Simulation summary

ordered CdSe0.25S0.75 (Pmn21), substitutional F impurity at the S site (F(S)), 2a site at x = 0, y = 0.83, z = 0.11, growth conditions giving the lowest defect formation energy | r²SCAN+rVV10 with HSE06 band edges (remark: further charges may be stable) | formation energy in the +1 charge state with the Fermi level at the valence band maximum -0.49 eV | formation energy in the -1 charge state with the Fermi level at the valence band maximum 3.32 eV
chalcopyrite copper indium diselenide (I-42d), Se-on-In antisite defect (Se(In)) | r²SCAN with HSE06 band edges | 0–0 transition energy for hole capture starting from charge state 0 0.40 eV | Franck–Condon relaxation energy on hole trapping by the 0 charge state 0.11 eV | average vibrational quantum for hole capture by a center of charge 0 9 meV | lower bound to the Huang-Rhys S factor for hole capture at a centre in charge state 0 11.5 | classical hole capture barrier (q = 0) 0.19 eV | PL peak position for radiative hole capture by the 0 charge state 0.29 eV
BaRh2Si9 (C2/c), P on Si's site, site 4e at 0 0.75 0.25 | HSE (remark: further charges may be stable) | (0/1+) charge transition level above the VBM 0.34 eV | (0/1+) charge transition level below the CBM 0.00 eV
scandium tellurate (P42/mnm), substitutional C impurity at the O site (C(O)), 4f site at (0.29, 0.29, 0), at the chemical potential limit giving the lowest defect formation energy | r²SCAN with HSE06 band edges (remark: further charges may be stable) | ΔH_f (E_F = E_VBM + E_g/2) 5.99 eV